When Mg2ZnO3 (#187) ((0001)-plane biaxial strain: +2%, cell clamped out of plane) is calculated with HSE06, the calculated Eg (direct) is 4.084 eV.

When InBiO4 (#65) ((001)-plane biaxial strain: +1.5%, cell clamped out of plane) is calculated with LDA, the calculated band gap Eg is 0.00 eV.

We ran rVV10 on Re3S5Te (#8) and found that its near-Fermi-level density of states (DOS, window half-width ≈ 0.4 eV) is 0.562 states/eV per atom and its frequency of the highest optical mode at Γ in the computed cell is 374.9 cm^-1.

We ran HSE06 on LuTaS4 (#15) (ε_[001] = +1.5%, uniaxial) and found that its calculated band gap Eg is 1.25 eV.

When BeZn3At8 (#5) is calculated with r²SCAN+rVV10 (remark: doubtful: it includes the strain energy of another functional's geometry), the formation energy from the elements is -0.68 eV/atom.

We ran SevenNet-l3i5 (machine-learned potential) on CsCaAs (#129) and found that its Hill shear modulus is 6.62 GPa, its VRH Young's modulus is 16.27 GPa, its elastic stiffness constant C11 is 32.02 GPa, its elastic stiffness constant C12 is 9.46 GPa, its elastic stiffness constant C13 is 7.62 GPa and its elastic stiffness constant C33 is 6.73 GPa.

We ran r2SCAN on MnCo3Ga4 (#123) (ε_[001] = +1%, uniaxial) and found that its average lateral strain is 0.513 %.

We ran SevenNet-0 (machine-learned potential) on RbCsTe (#129) and found that its lowest Γ-point phonon frequency excluding acoustic modes (imaginary reported as negative) is 26.36 cm^-1.

When Ag2CdSnBr6 (#146) is calculated with evGW0@r²SCAN, the calculated Eg (direct) is 3.814 eV.

When HfSi2GeO8 (#35) (pressure: 1.5 GPa) is calculated with r2SCAN (remark: without LO-TO splitting), the highest optical phonon frequency at Γ is 916 cm^-1.

We ran evGW0@r²SCAN on RbPbTlBr6 (#149) ((11-20) biaxial strain, ε = +1.5%) and found that its calculated Eg (direct) is 3.898 eV.

When YFCl2 (P63/mmc) is calculated with rVV10, the formation energy from the elements is -3.10 eV/atom.